compound & space group & case & functional & result \\
\hline
ordered TaW$_{0.8}$Mo$_{0.2}$ & #123 & uniaxial strain ε = -3% along [110] & EAM (force field) & total energy per atom referenced to zero strain 12.94 meV/atom; uniaxial stress σ (positive in tension) -8.065 GPa \\
β-KrF2 & P42/mnm & at 1 GPa & SevenNet-l3i5+D3(BJ) (machine-learned potential) & V/N 20.1 Å3/atom \\
hafnium zirconium vanadium nitride (Hf$_2$ZrVN$_4$) & #47 & external pressure of 12 GPa & r2SCAN meta-GGA & magnetic moment 0.27 Bohr magnetons per atom \\
RbIF & I4/mmm & - & HSE06 hybrid DFT & elastic stiffness constant C$_{33}$ 56.50 GPa; elastic stiffness constant C$_{44}$ 1.53 GPa; ν$_{VRH}$ 0.370 \\